Ca1 O6 Sr5 (space group C2/m, #12) by r2SCAN + spin-orbit coupling => spin-orbit splitting energy Δ_0 of the valence band 0.058 eV, valence-band spin splitting 0.00 meV, valence-band spin-splitting coefficient α 0.00 eV Å, spin-orbit-induced spin splitting in the conduction band 0.00 meV, spin-splitting strength α in the conduction band 0.00 eV Å
I2 Mg2 Te1 (space group R3̄m, #166) by r2SCAN+rVV10 shifted to the HSE06 gap => long-wavelength index of refraction 2.31, optical permittivity ε_opt 5.32, refractive index at 589 nm 2.43, birefringence Δn at long wavelengths 0.056, birefringence value (Δn) at λ = 589 nm 0.086, optical absorption edge at 1 μm⁻¹ (direct transitions only) 3.16 eV
Nb3NiSi3 (space group C2/m) by r²SCAN => n(Nb 4d) per atom summed over filled states 4.4, occupied Nb 4d band centre relative to E_F -2.88 eV, n(Ni 3d) per atom summed over filled states 8.9, occupied Ni 3d band centre relative to E_F -2.87 eV, n(Si 3p) per atom summed over filled states 2.8, occupied Si 3p band centre relative to E_F -4.46 eV
Ba4 Ga5 (space group P6₃/mmc, #194) by r²SCAN => unscreened Drude plasma frequency ħω_p 2.34 eV, lowest volume plasmon energy E_p 10.12 eV, −ε′/ε″ (633 nm) 0.00, fraction of incident sunlight absorbed by an opaque specimen 46 %, VLT (10 nm film) 25 %, hyperbolic bandwidth 0.00 eV
Ba1 Ga4 Ir2 Rh1 (space group R3̄m, #166), 193Ir Mössbauer spectrum by r²SCAN => isomer shift (IS) at the Ir site relative to Ir metal -0.24 mm/s
ZnPtIrO6 (space group P-31c) by r²SCAN => elastic constant C11 287 GPa, elastic constant C12 134 GPa, elastic constant C13 104 GPa, elastic constant C33 157 GPa, elastic constant C44 51.3 GPa, elastic constant C15 -24.2 GPa
Bi1 In1 Pd2 Ti2 (space group I4̄2d, #122) by r2SCAN shifted to the HSE06 gap => n(E ⊥ c) at 589 nm 4.39, RI at 589 nm (along c) 4.44
Ag3 Au1 Hf4 (space group P4mm, #99) by r²SCAN => N_5d(E_F) of Hf in states/(eV·Hf atom) 0.59, N_4d(E_F) of Ag in states/(eV·Ag atom) 0.027, N_5d(E_F) of Au in states/(eV·Au atom) 0.041